Simulation summary

oxidative addition reaction IrH(CO)3 + SiH2Cl2 → IrH(SiH2Cl)Cl(CO)3 in the gas phase by transition-state theory with Eckart tunneling on CCSD(T)//ωB97X-D3(BJ) (remark: the same calculation in ωB97M-V missed its lab check on rates; may be far slower at low pressure; its basis overbinds saddles with such heavy atoms, so the barrier is probably too low) → base-10 logarithm of the limiting high-pressure rate constant k∞ in cm³ molecule⁻¹ s⁻¹ at 100 °C -23.9, base-10 logarithm of the limiting high-pressure rate constant k∞ in cm³ molecule⁻¹ s⁻¹ at 200 °C -22.1, base-10 logarithm of the limiting high-pressure rate constant k∞ in cm³ molecule⁻¹ s⁻¹ at 300 °C -21.0, base-10 logarithm of the limiting high-pressure rate constant k∞ in cm³ molecule⁻¹ s⁻¹ at 400 °C -20.1
amorphous In-Ga-Zn oxide (In:Ga:Zn = 1:2:1), O atom (bonded to 2 Ga and 1 Zn at 1.84 to 1.97 Å), defect-free, quenched sample 6 by r2SCAN meta-GGA (remark: such values missed their lab check; a learned potential made the glass) → NQCC C_Q for ¹⁷O 5.08 MHz, quadrupolar asymmetry 0.46